First-principles data

Compound; Symmetry; System; Theory; Remark; Result
IrH2 + Cl⁻ channel of DEA to gaseous IrH2Cl; -; -; PBE0-D3(BJ)//ωB97X-D3(BJ); not checked against measurements; minimum energy thermochemically required for the reaction at 0 K -0.10 eV
production of NH2⁻ plus GeH(NH2)2 by dissociative attachment of a free electron to vapor-phase GeH(NH2)3; -; -; CCSD(T)//ωB97X-D3(BJ); not checked against measurements; minimum energy thermochemically required for the reaction at 0 K 3.07 eV
bare RuAl(110); -; "C atom (bonded to 3 H and Si; one of 2 alike) of intact adsorbed SiMe2Cl2, coverage 1.00 per nm²"; r2SCAN ΔSCF on r2SCAN+rVV10 geometries; "not checked against measurements; at best metastable, as a reacted form is lower; the hole is probably overscreened in this small cell"; "core-level C 1s binding-energy shift (relative to C bonded to 3 H and Si in gaseous SiMe2Cl2, after adding the adsorbate-free surface's work function) -0.74 eV; final-state (screening) part of the C 1s shift (relative to C bonded to 3 H and Si in gaseous SiMe2Cl2, after adding the adsorbate-free surface's work function) -1.85 eV"
PtAl intermetallic; P213; self-supporting film (orientation (100), thickness 0.73 nm), 6 atomic planes, Al/Pt-terminated top and bottom, each cut 0.92 Å above the next Al/Pt plane, 300 K, J ∥ higher-σ in-plane <100> axis; RPBE on rescaled r2SCAN geometries; not checked against measurements; "ballistic conductance per unit width for a Fermi level shift of -0.2 eV 4.18 G₀/nm; ballistic conductance per unit width for a Fermi level shift of -0.1 eV 4.21 G₀/nm; ballistic conductance per unit width for a Fermi level shift of +0.1 eV 5.13 G₀/nm; ballistic conductance per unit width for a Fermi level shift of +0.2 eV 5.16 G₀/nm"
methylated amorphous SiO2 with 2.8 Si-CH3/nm² and 1.4 OH/nm² (model of SiOCH); -; "reaction C3H9Si* + H2 → C3H10Si + H* at a full inhibitor layer of (dimethylamino)trimethylsilane (bound by SiMe3(NMe2) + H* → SiC3H9* + C2H7N; 0.7 per nm²), slab cell with a surface area of 1.45 nm²"; r2SCAN+rVV10; "this method missed its lab check on layers' densities and losses; one patch of a glass that a learned potential made; the slab may have a lower form"; "activation barrier from the adsorbed state 2.58 eV; ΔE_TS (vs. separated reactants) 2.55 eV; ΔE_rxn (separated reactants → adsorbed products) 0.91 eV; ΔE_rxn (separated reactants → separated products) 1.37 eV; reaction energy for desorption of the gaseous product 0.45 eV"
(001) slab in vacuum with 10 cation layers cleaved from bulk α-PbO2-type GeO2 (space group Pbcn); -; indices in the a, b, c = 4.3, 5.3, 4.8 Å setting, adsorbate-free; one-shot HSE06 on r2SCAN+rVV10 orbitals and geometries; "this method missed its lab check; the k-mesh can miss a band edge"; ionisation potential from the bulk valence band maximum averaged over the two faces 8.96 eV
O3 adsorbed on fluorinated anatase TiO2(101), with 5.2 terminal F and 5.2 bridging F per nm²; -; non-dissociative adsorption, θ = 0.86 nm⁻²; HSE06-D3//r2SCAN+rVV10; not checked against measurements; adsorption energy, defined as E(adsorbate/surface) − E(surface) − E(free adsorbate) -0.17 eV
Si dangling bond back-bonded to three N atoms near the interface of Si3N4 on the polar faces of GaN; -; 1.0 Å into the amorphous Si3N4 from interface 2, the N face, (000-1), of GaN against Si3N4, total charge 0, reaction: Si• + H2 → Si-H + H; r2SCAN + harmonic transition-state theory; "one path at one site in one model; the products have a lower arrangement; only H's modes are counted; no tunnelling; not checked against measurements"; "hydrogen-to-deuterium isotope effect on the backward reaction rate at 125 °C 2.0; hydrogen-to-deuterium isotope effect on the backward reaction rate at 400 °C 1.7"
the reaction CCHCHCHCCHCH2CO* → CCHCHCHCCCH2CO* + H* on Rh(211); -; -; harmonic transition-state theory on optB88-vdW//rev-vdW-DF2; the same calculation in rev-vdW-DF2 missed its lab check on barriers; "200 °C forward rate constant, log10(k/s⁻¹) 7.9; 300 °C forward rate constant, log10(k/s⁻¹) 8.9; 400 °C forward rate constant, log10(k/s⁻¹) 9.6; base-10 logarithm of the per-site reverse rate constant in s⁻¹ at 300 °C and unit coverages 7.2"
gas-phase reaction BiCl2(NMe2) → BiCl2 + NMe2; -; -; PBE0-D3(BJ); -; "initial-state Bi-N bond length for the ligand that is lost 2.101 Å; total bond order to the leaving ligand (Wiberg-Mayer analysis) 0.90; relaxed bond force constant k_relaxed for the bond that dissociates 233 N/m; q_Bader(LG), reactant (LG = leaving group) -0.41 e; unrelaxed electronic dissociation energy 210 kJ mol⁻¹"
NH2/NH-terminated amorphous Si3N4 (4.3 NH2/nm², 4.3 NH/nm²); -; "reaction [C5H9O2]* + Mo(CO)6 → [C5H9O2]Mo(CO)5* + CO at a full inhibitor layer of pivalic acid (bound by tBuCOOH + NH2* → C5H9O2* + NH3; 3.4 per nm²), 1.16 nm² surface unit cell, gas-phase pressure of 10 Pa"; transition-state theory on ωB97M-V//r2SCAN+rVV10; "not checked against measurements; from a constrained structure, not a true saddle; its edge-sharing tetrahedra may be unusually reactive; one patch of a glass that a learned potential made; the slab has a lower form; with estimated vibrations"; "Arrhenius activation energy of the reaction from the adsorbed state at 250 °C 1.54 eV; log10 of the first-order rate constant for reaction of the adsorbed species, in s⁻¹, at 250 °C -2.6; log10 of the reverse rate constant in s⁻¹ at 250 °C 12.4; log10 of the reactive uptake coefficient at 250 °C -16.1"
a shorted capacitor of polar (Pca21) HfO2 (111) between Si-ended NiSi2(111) electrodes; -; 6 cation planes thick, fluorite-type NiSi2 strained to fit the film, abrupt single-domain model, polarization counted from cubic fluorite; PBEsol on r2SCAN+rVV10 geometries; "not checked against measurements; the electrode is strained by up to 6.5%"; out-of-plane internal field E_int in the film (positive if parallel to the polarization) 2.8 MV/cm
wurtzite indium nitride; -; Ru_i, Δμ_i = 0 for all elements, relative to the elemental phases; rev-vdW-DF2 with HSE06 band edges; "an unsure finite-size correction; a lower state may be missing; not checked against measurements"; "defect formation energy with E_F halfway between the VBM and CBM 3.05 eV; defect charge state q (E_F at midgap) 3 e"
gold (Au); Fm-3m; defect pair of a lattice vacancy and vanadium at a substitutional site, lowest-energy structure on the migration pathway; RPBE; -; "local moment of the impurity atom 2.5 μB; change in total magnetic moment due to the defect 3.4 μB"
amorphous Zr2Al2O7; -; reaction Al-O + H2O → Al-OH + H-O of one molecule with one Al-O bond, lowest found in a search over such bonds; rev-vdW-DF2 on r2SCAN+rVV10 geometries; "the same calculation in r2SCAN+rVV10 missed its lab check on reaction energies; a learned potential made the glass; the search is unsure in glasses with a metal; the attacked bond doesn't fully break"; energy of the product minus that of the free molecule plus the empty glass -0.53 eV
dissociation of adsorbed CH into C and H adatoms on the Si-terminated Mo3Si(110) surface; -; -; RPBE//rev-vdW-DF2; -; forward activation barrier from the adsorbed reactant 1.41 eV
amorphous multicomponent oxide with In, Ga and Zn cations in a mole ratio of 2:3:1; -; "In atom (bonded to 5 O; 3.57 Å from the defect) at interstitial H (charge +1; as a hydroxyl; nearest metals Ga at 2.6 Å, In at 2.6 Å, Ga at 2.7 Å, In at 2.8 Å and In at 3.0 Å)"; HSE06 on r2SCAN geometries; "such values missed their lab check, which had only other elements; a learned potential made the glass"; C_Q (e²qQ/h) of ¹¹⁵In -212 MHz
CFCl + H⁻ channel of DEA to gaseous CHFCl; -; -; CCSD(T)//ωB97X-D3(BJ); not checked against measurements; minimum energy thermochemically required for the reaction at 0 K 2.45 eV
Si2N2O; Cmc21; O on N's site next to interstitial H, charge +1, spin 1/2, about C1 symmetry, nucleus: O with 2 Si at 1.62 to 1.63 Å, 2.81 Å from the atom with the most spin; r2SCAN on HSE06 geometries; this charge is never the stable one; "¹⁷O NQCC -5.13 MHz; atomic spin population (Voronoi partitioning) 0.005 electrons"
zinc-blende SiC (3C, F-43m) with 6.25% Al substitution on the Si sublattice (3.0×10²¹ dopants/cm³); -; neutral dopants arranged periodically, fixed undoped r2SCAN cell, without spin-orbit interaction; HSE06 on r2SCAN geometries; not checked against measurements; "Fermi level position below the valence band maximum 0.239 eV; E_C − E_F 2.365 eV"
vapor-phase elimination of atomic S from WSF2 to give WF2; -; -; PBE0-D3(BJ)//ωB97X-D3(BJ); "not checked against measurements; a ground state's spin is unsure"; bond strength (BDE, 0 K) 5.42 eV
single bismuth atom adsorbed on a suspended GaSe monolayer; -; -; rev-vdW-DF2; not checked against measurements; charge-neutral formation energy relative to the elemental solid of Bi 2.49 eV
Cu substituting for Al at the Σ3 (112)[1-10] symmetric tilt grain boundary in L12 Al3Sc; -; solute concentration per unit boundary area: 0.61 nm⁻²; RPBE; "not checked against measurements; the solute's site lies off the boundary plane"; segregation energy from the same sort of site in bulk Al3Sc (negative if bound) at the most stable site 0.02 eV
*MoO2I2 → *MoO2I + *I over Mo(321); -; -; optB88-vdW//rev-vdW-DF2; "the same calculation in rev-vdW-DF2 missed its lab check; it probably has a faster way to split"; "forward activation barrier from the adsorbed reactant 0.20 eV; apparent activation barrier, referenced to the gas-phase reactant -6.70 eV"